DFT results

HSE06 hybrid DFT predicts that a near-interface oxygen vacancy in the a-Al2O3/ZnO(11-20) stack (z = 5.3 Å into a-Al2O3 (z = 0 at interface 2), bonding neighbors: 3 Al) (remark: one site in one model; this method missed its lab check) has an isotropic 27Al hyperfine splitting constant of the atom bearing the most spin density, in the +1 charge state of 629.2 MHz.